Task: estimate the DFT-r2SCAN result for Pd2GeSi (Pmc21).
Answer: electronic DOS in a window of about ±0.2 eV centered on the Fermi energy 0.230 states/eV per atom